DFT results

Q: What does rev-vdW-DF2 give for the band of the Si-O stretch of OH bonded to Si (mixed with the motion of the slab's own bonds; the lower in wavenumber of 2 such; one mode per cell) at the reacting site after the step O-Ru(C5H5)* + H2O → O-Ru(OH)* + CpH (earlier: RuCp2 binds at O-H and loses Cp as CpH) on (101)-oriented alpha-cristobalite SiO$_{2}$ with 4.9 Q3 Si-OH surface sites per nm² (1.6 nm² cell) (remark: the product may have lower forms)?
A: The mean length of the stretching bonds is 1.643 Å.